polar orthorhombic (Pca21) ZrO2 with Ce on 12.5% of the cation sites, with the dopants filling adjacent cation planes in turn, normal to the polar phase's a axis, stress-free, Zr28Ce4O64 cell, uniform polarization reversal with oxygen crossing the cation planes, through Pbcm by r2SCAN+rVV10 (remark: this method missed its lab check; real films switch at far lower fields) -> intrinsic coercive field from the path's steepest slope (forward) 12.4 MV/cm, intrinsic coercive field from the path's steepest slope (backward) 12.4 MV/cm
polar orthorhombic (Pca21) ZrO₂ with La on 6.25% of the cation sites and compensating vacancies on 1.56% of the O sites, zero stress, single Zr₃₀La₂O₆₃ SQS, homogeneous polarization switching via Pbcm, O ions crossing the cation planes by r²SCAN (remark: the same calculation in r2SCAN+rVV10 missed its lab check; real films switch at far lower fields) -> intrinsic coercive field from the path's steepest slope (forward) 14.8 MV/cm, intrinsic coercive field from the path's steepest slope (backward) 14.4 MV/cm
polar orthorhombic (Pca21) ZrO₂ with Sc on 6.25% of the cation sites and compensating vacancies on 1.56% of the O sites, film orientation (111), biaxial strain +3%, one Zr₃₀Sc₂O₆₃ SQS, switching path: uniform, via tetragonal by r2SCAN+rVV10 (remark: this method missed its lab check; the polar phase is strongly distorted; probably an upper bound; the tetragonal structure is distorted; real films switch at far lower fields) -> intrinsic coercive field from the path's steepest slope (forward) 9.7 MV/cm, intrinsic coercive field from the path's steepest slope (backward) 6.1 MV/cm
wurtzite Al₀.₇₅Sc₀.₂₅N with substitutional Mg on 6.25% of cations, charge-compensated by N vacancies on 2.08% of the N sublattice, fully relaxed, one Al₃₃Sc₁₂Mg₃N₄₇ SQS, uniform switching through the layered hexagonal (P6_3/mmc) structure by r2SCAN+rVV10 (remark: this method missed its lab check; real films switch at far lower fields) -> intrinsic coercive field from the path's steepest slope (forward) 15.6 MV/cm, intrinsic coercive field from the path's steepest slope (backward) 12.3 MV/cm
Ce-doped polar orthorhombic Hf₀.₅Zr₀.₅O₂ (Pca2₁) with Ce on 6.25% of cation sites, film orientation (001), biaxial strain -2%, one Hf₁₅Zr₁₅Ce₂O₆₄ SQS, switching path: uniform, via tetragonal by GGA-PBEsol (remark: the same calculation in r2SCAN+rVV10 missed its lab check; real films switch at far lower fields) -> intrinsic coercive field from the path's steepest slope (forward) 11.7 MV/cm, intrinsic coercive field from the path's steepest slope (backward) 11.1 MV/cm
wurtzite-type AlN with calcium substituted on 4.17% and hafnium on 4.17% of the cation sites, fully relaxed, one Al₄₄Ca₂Hf₂N₄₈ SQS, uniform switching through the layered hexagonal (P6_3/mmc) structure by r²SCAN (remark: the same calculation in r2SCAN+rVV10 missed its lab check; real films switch at far lower fields) -> intrinsic coercive field from the path's steepest slope (forward) 27.7 MV/cm, intrinsic coercive field from the path's steepest slope (backward) 27.5 MV/cm
In/Nb co-substituted Pca2₁ HfO₂ (In on 3.12% of cation sites, Nb on 3.12% of cation sites), zero stress, single Hf₃₀InNbO₆₄ SQS, homogeneous polarization switching via Pbcm, O ions crossing the cation planes by GGA-PBEsol (remark: the same calculation in r2SCAN+rVV10 missed its lab check; real films switch at far lower fields) -> intrinsic coercive field from the path's steepest slope (forward) 19.3 MV/cm, intrinsic coercive field from the path's steepest slope (backward) 20.5 MV/cm
wurtzite GaN with Sc on 8.33% of the cation sites, (0001) film at -2% biaxial strain, one quasi-random Ga44Sc4N48 cell, uniform polarization reversal through the layered hexagonal structure by r²SCAN (remark: the same calculation in r2SCAN+rVV10 missed its lab check; real films switch at far lower fields) -> intrinsic coercive field from the path's steepest slope (forward) 49.4 MV/cm, intrinsic coercive field from the path's steepest slope (backward) 49.4 MV/cm